According to TPSS, a neutral O vacancy (site 3 of 4) in GeSi3O8 (P2/m) (48-atom cell, from the pure elements) (remark: doubtful: it includes the strain energy of another functional's geometry) has an energy of formation of 6.60 eV.